Calculations on CClF3 (Cmc21) with BLYP+D3(BJ) yield a calculated smallest direct gap of 6.083 eV.

Calculations on AgAuAl2O4 (P-6m2) (at a pressure of 5 GPa) with PBEsol+D3(BJ) yield a calculated smallest direct gap of 1.770 eV.